Crystal; System; Theory; Remark; Result
SiN adsorbed on Mo(321); -; optB88-vdW//rev-vdW-DF2; the same calculation in rev-vdW-DF2 missed its lab check; formation energy relative to NH3(g), SiH4(g) and H2(g) -2.08 eV
single N2 molecule in an interstitial position in amorphous InGaZnO4; EF = E_CBM, with respect to N2(g), site bordering a void, geometry at charge 0: N2 molecule, both N atoms without metal bonds; DD-PBE0; "a learned potential made the glass; not checked against measurements; without dispersion; one site in one model"; E_form, charge state 0 0.89 eV
CH3C(C)O adsorbate on Rh(111); -; r2SCAN+rVV10//rev-vdW-DF2; "the same calculation in rev-vdW-DF2 missed its lab check; the slab's lower magnetic state isn't used"; formation energy relative to CH4(g), H2O(g) and H2(g) 3.17 eV
CH adsorbed on Ir(111) with an F precoverage of 9.7 nm⁻²; slab area 1.03 × 10⁻¹⁴ cm² per cell; rev-vdW-DF2; this method missed its lab check on clean surfaces; "formation energy ΔEf with respect to gaseous CH4 and H2 0.55 eV; weakening of adsorption relative to the clean surface (positive if weaker) 0.14 eV"
CCHCHC/C54-TiSi2(111) (Si-terminated); -; r2SCAN+rVV10//rev-vdW-DF2; "the same calculation in rev-vdW-DF2 missed its lab check; the surface itself rearranges"; formation energy ΔEf with respect to gaseous CH4 and H2 5.89 eV
CH2C(CH2)CH2O adsorbed on Ru(10-11); -; rev-vdW-DF2; this method missed its lab check; formation energy relative to CH4(g), H2O(g) and H2(g) 2.38 eV
CH3O on a NiSi(010) surface terminated by both Ni and Si atoms (indexed with b < a < c); -; r2SCAN+rVV10//rev-vdW-DF2; the same calculation in rev-vdW-DF2 missed its lab check; formation energy relative to CH4(g), H2O(g) and H2(g) -0.25 eV
interstitial F in amorphous In-Ga-Zn-O with an In:Ga:Zn atomic ratio of 2:1:2; at a site where it rests at charge -1 as a fluoride ion, with F bonded to Ga at 2.09 Å, Zn at 2.10 Å, In at 2.35 Å, Fermi level at the conduction band minimum, against ½F2; HISS; "a learned potential made the glass; not checked against measurements; one site in one model"; E_form, charge state -1 -3.24 eV